| Crystal | System | Method | Remark | X-ray absorption onset E_onset at the O K edge (0.25 Mb criterion) [eV] | Intensity-weighted mean energy of the O K-edge absorption (528–548 eV) [eV] | O K-edge NEXAFS peak position (1st of 2) [eV] | Energy of the 2nd of 2 maxima in the oxygen K-edge X-ray absorption spectrum [eV] |
|---|---|---|---|---|---|---|---|
| non-crystalline Ga-Zn oxide of metal composition Ga:Zn = 2:1 | O atom (neighbours Ga at 1.86 Å (which has 4 O), Ga at 1.87 Å (4 O), Ga at 1.91 Å (4 O)), defect-free, melt-quenched sample 7, broadened by 1 eV, energy scale aligned to the experimental peak of ZnO | r2SCAN with a full core hole | such values missed their lab check; a learned potential made the glass | 533.02 | 539.08 | 535.3 | 543.4 |
| amorphous multicomponent oxide with In, Ga and Zn cations in a mole ratio of 2:1:3 | O atom (neighbours Ga at 1.82 Å (which has 4 O), Zn at 1.95 Å (5 O), Zn at 2.06 Å (4 O), In at 2.14 Å (6 O)), defect-free, melt-quenched sample 5, broadened by 1 eV, energy scale aligned to the experimental peak of ZnO | r2SCAN with half a core hole | such values missed their lab check; a learned potential made the glass | 532.72 | 539.42 | 538.3 | 541.8 |
| non-crystalline In-Ga oxide of metal composition In:Ga = 1:5 | mean spectrum of 8 random O atoms, defect-free, melt-quenched sample 5, broadened by 1 eV, energy scale aligned to the experimental peak of ZnO | LAK with a full core hole on r2SCAN geometries | such values missed their lab check; a learned potential made the glass | 532.64 | 538.80 | 534.4 | 537.8 |
| amorphous multicomponent oxide with In, Ga and Zn cations in a mole ratio of 3:2:1 | O atom (neighbours Ga at 1.93 Å (which has 4 O), In at 2.18 Å (6 O), In at 2.26 Å (4 O), In at 2.27 Å (6 O); 2.56 Å from the defect) at an O vacancy (charge 0; the missing O was bonded to 2 In and 1 Ga; nearest metals In at 1.5 Å, In at 1.8 Å, Ga at 2.2 Å, In at 3.6 Å and Ga at 3.7 Å), 1 eV broadening, energies calibrated against the measured ZnO peak | r2SCAN with half a core hole | such values missed their lab check; a learned potential made the glass; the structure isn't a minimum in HSE06 | 530.97 | 538.44 | 533.8 | 537.9 |